Simulation summary

Task: estimate the DFT (r2SCAN) result for the neutral v_Mg defect in BaMg2Au3 (space group Cmcm, #63) (Mg-rich).
Answer: formation energy E_f 1.5 eV

Q: What does r²SCAN+rVV10 give for the neutral v_Se defect in Rb2TeSe4 (space group C2/m, #12) (Se-rich)?
A: The formation energy E_f is 0.8 eV.

Task: estimate the DFT (r2SCAN) result for the neutral v_Au defect in SrLaAuSi3 (space group Fmmm, #69) (Au-rich).
Answer: formation energy E_f 1.8 eV

Task: estimate the DFT (r2SCAN) result for the neutral v_Ti defect in Ti3SnO8 (space group P2, #3) (Ti-rich).
Answer: formation energy E_f 13.9 eV